Within vdW-DF-cx, ScPt2Zn (I4/mmm) is found to have a density of states within about 0.2 eV of the Fermi energy of 0.287 states/eV per atom and a mean magnitude of the group velocity on the Fermi surface of 7.436 10⁵ m/s.

Within MS0, Pt5Pd (Cmmm) (+1.5% shear strain between [001] and [100]) is found to have a density of states within about 0.2 eV of the Fermi energy of 1.633 states/eV per atom, a strain-induced change in total energy of 0.700 meV/atom and a tangential stress of 1.090 GPa.

Pd2CoAu (P4/mmm) was studied in DFT-PBEsol, where its density of states within about 0.2 eV of the Fermi energy equals 0.874 states/eV per atom, its mean magnitude of the group velocity on the Fermi surface equals 3.539 10⁵ m/s, its DOS spin polarization near EF equals -65.33 %, its GH equals 65.78 GPa, its Hill-averaged Young's modulus equals 177.7 GPa and its stiffness matrix element C11 equals 302.4 GPa.

Within DFT-HSE06, CuSn2 (I4/mcm) (on the lattice of AgSn2) is found to have a density of states within about 0.2 eV of the Fermi energy of 0.393 states/eV per atom.

Within r²SCAN+rVV10, Ta2Si (I4/mcm) (-2.4% biaxial strain in the (110) plane) is found to have a density of states within about 0.2 eV of the Fermi energy of 0.477 states/eV per atom.

Sc2GeSe (R-3m) was studied in DFT-r2SCAN, where its density of states within about 0.2 eV of the Fermi energy equals 0.158 states/eV per atom and its mean magnitude of the group velocity on the Fermi surface equals 5.578 10⁵ m/s.

Within SCAN, NiSn4 (I4/mmm) is found to have a density of states within about 0.2 eV of the Fermi energy of 0.455 states/eV per atom.

AgGeSeS2 (C2/m) (+1.5% biaxial strain in the (001) plane) was studied in r²SCAN+SOC, where its density of states within about 0.2 eV of the Fermi energy equals 0.604 states/eV per atom.

Within PBEsol+SOC, MgMnNi4Au2N2 (I4/mmm) (remark: not the ground state) is found to have a density of states within about 0.2 eV of the Fermi energy of 0.559 states/eV per atom, a maximum site-projected spin moment of 3.131 μB and a largest orbital moment magnitude on any atom of 0.026 μB.

TiIrPt (P6_3/mmc) was studied in optB88-vdW, where its density of states within about 0.2 eV of the Fermi energy equals 0.632 states/eV per atom.

Within SG4, K2LaRuO6 (Fm-3m) is found to have a density of states within about 0.2 eV of the Fermi energy of 0.455 states/eV per atom.

Within DFT-HSE06, CaAuNiGe2 (I-4m2) is found to have a density of states within about 0.2 eV of the Fermi energy of 0.394 states/eV per atom.